Calculated properties

Ca2AgPb (Amm2); PBEsol; formation energy -0.41 eV/atom
Mg3Zn2Se5 (I4/mmm); LDA; formation energy -0.87 eV/atom
Pd3NiGe2Si2 (Pm); AM05; formation energy -0.49 eV/atom
Ta6AlSiC4 (P-6m2); r2SCAN (remark: doubtful: it includes the strain energy of another functional's geometry); formation energy -0.63 eV/atom
FeCoNi (P3m1); PET-OMat-S (machine-learned potential); formation energy 0.02 eV/atom
Cd2Bi2O7 (Fd-3m); PBE; formation energy -0.86 eV/atom
WZrSe3Te (P3m1); rev-vdW-DF2; formation energy -0.72 eV/atom
Cd3Zn3STe5 (Cm); PBE (remark: doubtful: it includes the strain energy of another functional's geometry); formation energy -0.46 eV/atom
Ni5Zn4Si (P4/mmm); PET-OMat-S (machine-learned potential); formation energy -0.31 eV/atom
TiNbCo4 (F-43m); PBEsol; formation energy -0.25 eV/atom
Ge2AlTaO6 (Fm-3m); PBEsol; formation energy -2.03 eV/atom
Tl2BrI (P4/mmm); PBE; formation energy -0.84 eV/atom
Mg2AgZn (Fm-3m); PET-OMAD-S (machine-learned potential); formation energy -0.16 eV/atom
Pt3Hg3In2 (Pm); PBE; formation energy -0.10 eV/atom
WSSe, isolated sheet; LDA (remark: doubtful: it includes the strain energy of another functional's geometry); formation energy -0.75 eV/atom
LiBiSCl2 (Cmcm); r2SCAN+D3(BJ); formation energy -1.32 eV/atom
CuMnOS (Pm); BLYP (remark: doubtful: it includes the strain energy of another functional's geometry); formation energy -0.78 eV/atom
KLaSn2O6 (P4/mmm); TPSS (remark: doubtful: it includes the strain energy of another functional's geometry); formation energy -2.24 eV/atom
Nd2CuO4 (I4/mmm); r2SCAN (remark: doubtful: it includes the strain energy of another functional's geometry); formation energy -2.78 eV/atom
Cu2InScO4 (P-3m1); LDA; formation energy -1.96 eV/atom
Ge3C (P-3m1); LDA; formation energy 0.56 eV/atom
Ru2MoSi6 (Immm); PBE; formation energy -0.34 eV/atom
Sr2PbTiO6 (P4/mmm); PBEsol; formation energy -2.42 eV/atom
HgPbF6 (P4/mmm); SevenNet-l3i5 (machine-learned potential) (remark: doubtful: it includes the strain energy of another functional's geometry); formation energy -1.69 eV/atom